Computed values

At the LDA level, Ga4In2As3P3 (space group Cm, monoclinic) (remark: doubtful: it includes the strain energy of another functional's geometry) shows a mixing energy relative to InGa2P3 and InGa2As3 in the Cm structure of 5.488 meV/atom.